Relaxed structures from a DFT study of In on Ga's site at the Ga core of the Lomer edge dislocation in GaP (F-43m)

They can include metastable forms and reference structures, such as a clean host or a free molecule. Learned potentials proposed many of the starting structures, and made any amorphous part.

The defect in the dipole's cell (Ga279InP280, charge +2), relaxed in r2SCAN:
560
Lattice="19.1433 -19.3605 -1.9294 19.1434 19.3605 1.9258 0 0 15.4207" pbc="T T T"
Ga 19.171 -17.299 -0.001
P 17.368 -15.868 -0.002
P 21.187 -15.916 -0.002
Ga 19.662 -11.772 -0.003
Ga 23.498 -11.799 -0.002
Ga 15.914 -11.676 -0.001
Ga 12.15 -11.514 -0.001
P 21.596 -10.387 -0.003
P 25.493 -10.448 -0.002
P 10.209 -10.262 0
P 14.081 -10.267 0
P 17.824 -10.339 -0.003
Ga 8.276 -6.456 0.015
Ga 12.126 -6.437 0.006
Ga 15.893 -6.33 0.006
Ga 19.603 -6.226 -0.001
Ga 23.455 -6.206 -0.002
Ga 27.381 -6.119 -0.003
Ga 31.323 -6.119 -0.003
P 10.191 -5.209 0.034
P 6.458 -5.04 0.014
P 13.967 -5.05 0.022
P 17.662 -4.844 0.001
P 21.471 -4.826 -0.001
P 25.356 -4.767 -0.002
P 33.348 -4.767 -0.003
P 29.352 -4.651 -0.003
Ga 5.311 -0.784 0.014
Ga 15.103 -0.781 0.012
Ga 1.464 -0.713 0.003
Ga 18.953 -0.713 0.001
Ga 22.834 -0.67 -0.002
Ga 35.87 -0.669 -0.003
Ga 26.784 -0.576 -0.003
Ga 31.92 -0.575 -0.003
Ga 8.997 -1.143 0.063
Ga 11.412 -1.142 0.103
P 18.789 -18.645 1.926
Ga 17.588 -14.51 1.925
Ga 21.401 -14.548 1.925
P 23.409 -13.196 1.925
P 19.546 -13.14 1.925
P 15.84 -12.999 1.926
Ga 10.209 -8.979 1.93
Ga 14.076 -8.98 1.928
Ga 17.835 -9.006 1.928
Ga 21.605 -8.998 1.926
Ga 25.487 -9.015 1.925
Ga 29.352 -9.019 1.925
P 8.264 -7.732 1.939
P 12.145 -7.719 1.933
P 15.954 -7.637 1.932
P 19.694 -7.593 1.927
P 23.532 -7.609 1.925
P 27.418 -7.555 1.925
Ga 10.202 -3.891 1.939
Ga 6.564 -3.717 1.934
Ga 13.853 -3.716 1.935
Ga 17.475 -3.485 1.927
Ga 21.291 -3.452 1.926
Ga 25.226 -3.37 1.925
Ga 33.478 -3.37 1.925
Ga 29.352 -3.22 1.925
P 8.447 -2.439 1.938
P 4.913 -2.128 1.931
P 15.501 -2.126 1.929
P 19.287 -2.063 1.927
P 23.145 -2.031 1.926
P 35.558 -2.03 1.924
P 27.153 -1.926 1.925
P 31.55 -1.926 1.925
Ga 7.866 1.858 1.941
Ga 12.556 1.859 1.939
Ga 3.888 2.022 1.931
Ga 16.53 2.024 1.93
Ga 20.389 2.06 1.926
Ga 24.175 2.117 1.926
Ga 34.53 2.118 1.924
Ga 27.702 2.573 1.925
Ga 31.002 2.573 1.925
P 10.21 3.002 1.93
P 5.994 3.341 1.929
P 14.426 3.345 1.929
P 18.375 3.446 1.927
P 22.193 3.491 1.925
P 25.758 3.769 1.925
P 32.946 3.769 1.924
P 29.352 4.119 1.924
Ga 8.271 7.435 1.93
Ga 12.147 7.437 1.93
Ga 16.066 7.568 1.93
Ga 19.901 7.59 1.926
Ga 23.645 7.682 1.925
Ga 27.412 7.846 1.925
P 10.208 8.896 1.928
P 14.068 8.915 1.928
P 17.968 8.978 1.928
P 21.739 9.023 1.925
P 25.478 9.09 1.926
Ga 23.672 13.039 1.927
Ga 19.957 13.135 1.927
Ga 16.106 13.155 1.927
P 18.089 14.535 1.927
P 21.897 14.516 1.93
P 11.963 -2.445 1.96
Ga 19.171 -17.299 3.853
P 17.368 -15.868 3.853
P 21.187 -15.916 3.853
Ga 19.664 -11.775 3.853
Ga 23.499 -11.799 3.853
Ga 15.915 -11.678 3.854
Ga 12.151 -11.517 3.854
P 21.597 -10.388 3.853
P 25.493 -10.448 3.852
P 10.209 -10.268 3.854
P 14.082 -10.271 3.854
P 17.827 -10.344 3.854
Ga 8.287 -6.43 3.855
Ga 12.125 -6.424 3.854
Ga 15.882 -6.316 3.854
Ga 19.6 -6.224 3.853
Ga 23.454 -6.206 3.853
Ga 27.381 -6.119 3.853
Ga 31.323 -6.118 3.852
P 10.203 -5.18 3.854
P 6.457 -5.031 3.855
P 13.959 -5.032 3.854
P 17.661 -4.842 3.853
P 21.471 -4.826 3.853
P 25.356 -4.767 3.853
P 33.348 -4.766 3.852
P 29.352 -4.651 3.853
Ga 8.996 -1.178 3.854
Ga 11.416 -1.177 3.854
Ga 5.32 -0.782 3.855
Ga 15.095 -0.78 3.854
Ga 1.466 -0.711 3.855
Ga 18.95 -0.712 3.854
Ga 22.834 -0.669 3.853
Ga 35.87 -0.668 3.852
Ga 26.784 -0.575 3.853
Ga 31.92 -0.575 3.852
P 7.426 0.522 3.854
P 12.988 0.522 3.854
P 3.52 0.672 3.855
P 16.896 0.673 3.854
P 20.771 0.715 3.853
P 24.658 0.786 3.853
P 34.046 0.787 3.852
P 28.232 1.294 3.852
P 30.472 1.294 3.852
Ga 10.21 4.478 3.854
Ga 6.156 4.73 3.854
Ga 14.263 4.732 3.854
Ga 18.161 4.814 3.854
Ga 21.973 4.849 3.853
Ga 25.658 5.088 3.852
Ga 33.046 5.088 3.852
Ga 29.352 5.363 3.852
P 8.25 5.984 3.854
P 12.169 5.985 3.854
P 16.153 6.168 3.854
P 20.016 6.223 3.853
P 23.72 6.36 3.851
P 27.418 6.567 3.852
P 31.286 6.567 3.851
Ga 14.073 10.347 3.854
Ga 17.958 10.367 3.854
Ga 21.729 10.36 3.853
Ga 25.477 10.372 3.857
P 23.61 11.73 3.855
P 12.142 11.806 3.854
P 16.029 11.753 3.854
P 19.868 11.771 3.855
Ga 18.268 15.909 3.854
Ga 22.083 15.876 3.856
P 20.272 17.298 3.854
P 11.963 -2.445 5.749
P 18.789 -18.644 5.781
Ga 17.588 -14.51 5.781
Ga 21.402 -14.549 5.78
P 23.411 -13.198 5.781
P 19.547 -13.14 5.782
P 15.84 -12.999 5.782
Ga 10.209 -8.979 5.779
Ga 14.076 -8.98 5.779
Ga 17.835 -9.006 5.779
Ga 21.605 -8.998 5.78
Ga 25.488 -9.016 5.78
Ga 29.352 -9.02 5.779
P 8.264 -7.732 5.77
P 12.145 -7.719 5.776
P 15.954 -7.637 5.775
P 19.694 -7.593 5.78
P 23.533 -7.609 5.78
P 27.419 -7.556 5.78
Ga 10.202 -3.891 5.77
Ga 6.564 -3.717 5.774
Ga 13.852 -3.717 5.773
Ga 17.475 -3.485 5.779
Ga 21.291 -3.452 5.78
Ga 25.226 -3.37 5.78
Ga 33.478 -3.37 5.78
Ga 29.352 -3.22 5.78
P 8.447 -2.439 5.771
P 4.913 -2.128 5.779
P 15.501 -2.126 5.778
P 19.287 -2.063 5.78
P 23.145 -2.031 5.78
P 35.558 -2.03 5.779
P 27.153 -1.926 5.78
P 31.55 -1.926 5.78
Ga 7.866 1.858 5.768
Ga 12.556 1.859 5.769
Ga 3.888 2.022 5.779
Ga 16.53 2.024 5.778
Ga 20.39 2.061 5.78
Ga 24.175 2.117 5.781
Ga 34.529 2.118 5.779
Ga 27.702 2.573 5.78
Ga 31.002 2.573 5.78
P 10.21 3.002 5.779
P 5.994 3.341 5.78
P 14.426 3.345 5.78
P 18.375 3.446 5.781
P 22.193 3.492 5.781
P 25.758 3.769 5.78
P 32.946 3.769 5.78
P 29.352 4.119 5.78
Ga 8.271 7.435 5.779
Ga 12.147 7.437 5.778
Ga 16.066 7.568 5.778
Ga 19.9 7.59 5.78
Ga 23.641 7.677 5.78
Ga 27.41 7.843 5.78
P 10.209 8.896 5.78
P 14.068 8.915 5.78
P 17.967 8.977 5.78
P 21.738 9.023 5.781
P 25.473 9.082 5.78
Ga 23.679 13.046 5.781
Ga 19.96 13.138 5.782
Ga 16.106 13.156 5.782
P 18.089 14.535 5.782
P 21.899 14.519 5.781
Ga 8.997 -1.143 7.645
Ga 11.412 -1.142 7.605
Ga 19.173 -17.3 7.707
P 17.37 -15.868 7.709
P 21.192 -15.917 7.709
Ga 19.662 -11.772 7.709
Ga 23.499 -11.8 7.708
Ga 15.915 -11.676 7.709
Ga 12.15 -11.514 7.709
P 21.597 -10.388 7.708
P 25.494 -10.449 7.708
P 10.209 -10.262 7.709
P 14.081 -10.267 7.708
P 17.824 -10.339 7.71
Ga 8.276 -6.456 7.694
Ga 12.126 -6.437 7.702
Ga 15.893 -6.33 7.701
Ga 19.603 -6.226 7.707
Ga 23.455 -6.206 7.708
Ga 27.381 -6.12 7.708
Ga 31.323 -6.12 7.707
P 10.191 -5.209 7.675
P 13.967 -5.05 7.686
P 6.458 -5.04 7.695
P 17.662 -4.844 7.706
P 21.472 -4.826 7.708
P 25.356 -4.767 7.708
P 33.348 -4.767 7.707
P 29.352 -4.652 7.707
Ga 5.311 -0.783 7.696
Ga 15.103 -0.781 7.696
Ga 1.463 -0.713 7.708
Ga 18.953 -0.712 7.706
Ga 22.834 -0.669 7.708
Ga 35.87 -0.669 7.707
Ga 26.784 -0.575 7.708
Ga 31.92 -0.575 7.707
P 7.416 0.53 7.696
P 12.997 0.53 7.699
P 3.518 0.674 7.708
P 16.898 0.675 7.706
P 20.772 0.716 7.708
P 24.658 0.786 7.708
P 34.047 0.787 7.707
P 28.232 1.294 7.708
P 30.472 1.294 7.708
Ga 10.209 4.49 7.691
Ga 6.159 4.73 7.705
Ga 14.268 4.746 7.696
Ga 18.162 4.816 7.706
Ga 21.973 4.849 7.709
Ga 25.659 5.088 7.708
Ga 33.046 5.088 7.708
Ga 29.353 5.363 7.708
P 8.249 5.988 7.706
P 12.17 5.99 7.705
P 16.158 6.174 7.705
P 20.017 6.224 7.708
P 23.72 6.36 7.709
P 27.418 6.567 7.709
P 31.286 6.567 7.708
Ga 14.073 10.345 7.709
Ga 17.956 10.364 7.709
Ga 21.728 10.36 7.708
Ga 25.477 10.372 7.704
P 23.609 11.73 7.706
P 12.142 11.805 7.709
P 16.028 11.752 7.709
P 19.866 11.769 7.708
Ga 18.268 15.909 7.708
Ga 22.083 15.876 7.706
P 20.272 17.298 7.708
P 11.941 -2.546 9.421
P 18.788 -18.643 9.636
Ga 17.589 -14.509 9.636
Ga 21.403 -14.549 9.636
P 23.413 -13.199 9.636
P 19.548 -13.14 9.636
P 15.84 -12.998 9.637
Ga 10.209 -8.979 9.637
Ga 14.077 -8.98 9.635
Ga 17.831 -9.002 9.638
Ga 21.605 -8.998 9.636
Ga 25.488 -9.017 9.635
Ga 29.352 -9.021 9.635
P 8.269 -7.722 9.634
P 12.145 -7.717 9.633
P 15.95 -7.629 9.637
P 19.693 -7.592 9.636
P 23.532 -7.61 9.635
P 27.419 -7.556 9.635
Ga 10.19 -3.985 9.616
Ga 6.535 -3.751 9.624
Ga 13.893 -3.757 9.61
Ga 17.481 -3.492 9.633
Ga 21.292 -3.454 9.635
Ga 25.226 -3.371 9.635
Ga 33.478 -3.371 9.635
Ga 29.352 -3.221 9.635
P 8.473 -2.474 9.552
P 4.914 -2.133 9.624
P 15.5 -2.125 9.627
P 19.286 -2.063 9.634
P 23.145 -2.031 9.636
P 35.559 -2.03 9.634
P 27.154 -1.926 9.635
P 31.551 -1.926 9.635
Ga 7.89 1.869 9.591
Ga 12.543 1.897 9.584
Ga 3.895 2.024 9.628
Ga 16.526 2.03 9.624
Ga 20.389 2.061 9.635
Ga 24.175 2.117 9.636
Ga 34.531 2.118 9.634
Ga 27.702 2.573 9.636
Ga 31.003 2.573 9.635
P 10.211 3.023 9.625
P 6.006 3.34 9.637
P 14.424 3.362 9.622
P 18.374 3.449 9.635
P 22.193 3.492 9.637
P 25.758 3.769 9.636
P 32.947 3.769 9.635
P 29.353 4.119 9.636
Ga 8.273 7.435 9.635
Ga 12.146 7.435 9.634
Ga 16.064 7.564 9.636
Ga 19.9 7.589 9.636
Ga 23.645 7.682 9.636
Ga 27.411 7.846 9.635
P 10.209 8.895 9.636
P 14.068 8.913 9.636
P 17.966 8.975 9.637
P 21.738 9.023 9.636
P 25.478 9.09 9.635
Ga 23.672 13.039 9.634
Ga 19.957 13.134 9.635
Ga 16.105 13.154 9.637
P 18.089 14.535 9.636
P 21.896 14.516 9.632
Ga 19.173 -17.3 11.565
P 17.37 -15.868 11.564
P 21.192 -15.916 11.563
Ga 19.663 -11.773 11.563
Ga 23.499 -11.8 11.563
Ga 15.914 -11.676 11.564
Ga 12.15 -11.515 11.564
P 21.597 -10.388 11.563
P 25.494 -10.449 11.563
P 10.209 -10.263 11.565
P 14.081 -10.266 11.564
P 17.824 -10.34 11.564
Ga 8.281 -6.449 11.565
Ga 12.137 -6.445 11.564
Ga 15.883 -6.316 11.564
Ga 19.601 -6.226 11.563
Ga 23.454 -6.207 11.563
Ga 27.381 -6.12 11.563
Ga 31.323 -6.12 11.563
P 10.208 -5.2 11.565
P 6.463 -5.032 11.565
P 13.952 -5.024 11.564
P 17.66 -4.842 11.564
P 21.47 -4.826 11.563
P 25.356 -4.767 11.563
P 33.348 -4.767 11.563
P 29.352 -4.652 11.563
Ga 8.433 -1.431 11.565
In 11.815 -1.4 11.564
Ga 5.247 -0.816 11.565
Ga 15.173 -0.793 11.564
Ga 1.455 -0.718 11.565
Ga 18.966 -0.716 11.564
Ga 22.838 -0.67 11.563
Ga 35.869 -0.67 11.562
Ga 26.785 -0.576 11.563
Ga 31.92 -0.575 11.563
P 7.422 0.583 11.565
P 3.509 0.687 11.565
P 13.07 0.681 11.565
P 16.921 0.696 11.564
P 20.777 0.718 11.564
P 24.66 0.786 11.564
P 34.047 0.787 11.562
P 28.233 1.294 11.563
P 30.473 1.294 11.563
Ga 10.21 4.489 11.565
Ga 6.164 4.73 11.565
Ga 14.258 4.733 11.565
Ga 18.16 4.814 11.564
Ga 21.973 4.85 11.564
Ga 25.659 5.088 11.563
Ga 33.046 5.089 11.563
Ga 29.353 5.363 11.563
P 8.251 5.987 11.565
P 12.168 5.988 11.565
P 16.151 6.166 11.564
P 20.015 6.222 11.564
P 23.721 6.361 11.563
P 27.419 6.567 11.563
P 31.286 6.568 11.563
Ga 14.073 10.344 11.565
Ga 17.957 10.363 11.564
Ga 21.729 10.359 11.564
Ga 25.481 10.376 11.563
P 23.611 11.731 11.563
P 12.142 11.805 11.564
P 16.029 11.751 11.564
P 19.867 11.769 11.563
Ga 18.268 15.906 11.563
Ga 22.076 15.864 11.559
P 20.274 17.297 11.562
P 18.789 -18.644 13.492
Ga 17.588 -14.509 13.491
Ga 21.401 -14.548 13.492
P 23.411 -13.198 13.49
P 19.547 -13.139 13.491
P 15.839 -12.998 13.492
Ga 10.209 -8.979 13.493
Ga 14.077 -8.98 13.493
Ga 17.831 -9.002 13.49
Ga 21.605 -8.998 13.49
Ga 25.488 -9.017 13.491
Ga 29.352 -9.02 13.492
P 8.269 -7.722 13.496
P 12.145 -7.717 13.496
P 15.95 -7.629 13.491
P 19.693 -7.592 13.491
P 23.532 -7.609 13.491
P 27.418 -7.556 13.491
Ga 10.19 -3.985 13.513
Ga 6.535 -3.751 13.506
Ga 13.893 -3.757 13.518
Ga 17.481 -3.492 13.494
Ga 21.292 -3.454 13.492
Ga 25.226 -3.371 13.491
Ga 33.478 -3.371 13.49
Ga 29.352 -3.221 13.49
P 4.914 -2.133 13.506
P 15.5 -2.125 13.501
P 19.286 -2.063 13.493
P 23.145 -2.031 13.491
P 35.559 -2.031 13.49
P 27.154 -1.926 13.491
P 31.551 -1.926 13.49
Ga 7.89 1.869 13.539
Ga 12.543 1.897 13.545
Ga 3.895 2.024 13.503
Ga 16.527 2.03 13.504
Ga 20.39 2.061 13.493
Ga 24.176 2.117 13.491
Ga 34.53 2.118 13.49
Ga 27.702 2.573 13.49
Ga 31.003 2.573 13.491
P 10.211 3.023 13.504
P 6.006 3.34 13.493
P 14.424 3.362 13.507
P 18.374 3.448 13.493
P 22.193 3.492 13.492
P 25.759 3.769 13.491
P 32.947 3.769 13.49
P 29.353 4.119 13.49
Ga 8.273 7.435 13.495
Ga 12.146 7.435 13.495
Ga 16.064 7.564 13.492
Ga 19.899 7.589 13.492
Ga 23.645 7.682 13.491
Ga 27.411 7.845 13.491
P 10.209 8.895 13.493
P 14.068 8.913 13.492
P 17.966 8.975 13.492
P 21.738 9.022 13.491
P 25.478 9.09 13.491
Ga 23.674 13.039 13.491
Ga 19.958 13.134 13.491
Ga 16.106 13.154 13.492
P 18.09 14.534 13.492
P 21.899 14.517 13.491
P 8.473 -2.474 13.578
P 11.941 -2.546 13.708
P 7.416 0.53 15.433
P 12.997 0.529 15.43
P 3.518 0.673 15.423
P 16.898 0.675 15.422
P 20.772 0.716 15.419
P 24.658 0.785 15.419
P 34.047 0.786 15.417
P 28.232 1.294 15.418
P 30.472 1.294 15.418
Ga 10.209 4.49 15.438
Ga 6.159 4.73 15.425
Ga 14.268 4.746 15.433
Ga 18.162 4.815 15.422
Ga 21.974 4.85 15.419
Ga 25.659 5.088 15.418
Ga 33.046 5.089 15.418
Ga 29.353 5.363 15.418
P 8.249 5.988 15.423
P 12.17 5.99 15.425
P 16.158 6.174 15.424
P 20.017 6.223 15.42
P 23.721 6.361 15.418
P 27.419 6.568 15.418
P 31.286 6.568 15.418
Ga 14.073 10.345 15.42
Ga 17.957 10.363 15.419
Ga 21.729 10.359 15.418
Ga 25.481 10.376 15.418
P 23.611 11.731 15.419
P 12.142 11.805 15.42
P 16.029 11.752 15.42
P 19.867 11.769 15.419
Ga 18.268 15.906 15.42
Ga 22.076 15.864 15.423
P 20.274 17.297 15.421
